{"formula": "•Si≡Si3 defect near the HfSiO4/Si(001) interface", "case": "0.6 Å into the Si from interface 1, the upper (001) face of Si against HfSiO4, total charge 0, reaction: Si-H + HF → Si-F + H2", "xc": "r2SCAN+rVV10", "remark": "one path at one site in one model; not checked against measurements", "IS energy vs. isolated neutral passivated site + HF(g) [eV]": -0.58, "saddle-point energy measured from the neutral passivated site and a gas-phase HF molecule at infinite separation [eV]": 0.71, "final-state energy E_FS measured from the neutral passivated site and gas-phase HF at infinite separation [eV]": -0.84, "reaction energy for infinitely separated reactants and products [eV]": -0.88}